Ir2CrAl (space group I4/mmm)
functional: DFT (r2SCAN)
log-log slope of magnetic moment versus volume: 1.07
bulk modulus (K): 250 GPa